Simulation summary

Q: What does r2SCAN meta-GGA give for LaHfSbO6 (space group P312) (-1% biaxial strain in the (11-20) plane)?
A: The out-of-plane strain normal to (11-20) is 0.907 %.

Task: estimate the r²SCAN+rVV10 result for Pt4CoAl5 (space group P4/mmm).
Answer: theoretical band-gap energy 0.00 eV

Q: What does SOGGA give for RuIr3Co4 (space group C2/m) (parallel spins)?
A: The total magnetic moment per atom is 0.67 Bohr magnetons per atom.

Task: estimate the PBEsol+U result for EuCd2 (space group Imma).
Answer: theoretical band-gap energy 0.00 eV

Task: estimate the r2SCAN meta-GGA result for rutile TiO2 (space group P42/mnm).
Answer: ΔEf -3.36 eV/atom
In experiments on it, the formation enthalpy is -912.7 kJ/mol, or -3.153 eV/atom (rutile, 298 K).

Task: estimate the TM result for HfTiSnS6 (space group Cm).
Answer: theoretical band-gap energy 0.65 eV

Task: estimate the HSE06 hybrid DFT result for CrIn12 (space group Im-3) (remark: not the ground state).
Answer: mean density of states in a window of roughly ±0.4 eV centred on EF 0.406 states/eV per atom, electron spin polarization in an energy window around EF -5.54 % and highest spin moment of any atom 4.334 μ_B

Q: What does r2SCAN meta-GGA give for V8Ta (space group I4/mmm) ((001) biaxial strain, ε∥ = +1.5%, ε⊥ = 0) (remark: doubtful)?
A: The E(ε) − E(0) is 7.723 meV atom⁻¹.

Task: estimate the PET-OMat-S (machine-learned potential) result for MoPtAu (space group Cmmm).
Answer: lowest optical phonon frequency at Γ (imaginary shown as negative) -110.8 cm⁻¹

Q: What does PET-MAD-S 1.6 (machine-learned potential) give for Al4NP2Sb (space group Pmm2)?
A: The ΔEf is -0.53 eV/atom.

Q: What does r²SCAN+SOC give for Sr6IrO (space group P-31m)?
A: The mean density of states in a window of roughly ±0.2 eV centred on EF is 0.639 states/eV per atom.

Task: estimate the rVV10 result for ZnHg3P8 (space group C2/m) ((100) in-plane biaxial strain of +1.5%) (remark: doubtful: a label or description may not fit the structure that was computed).
Answer: volume 22.2 A^3/atom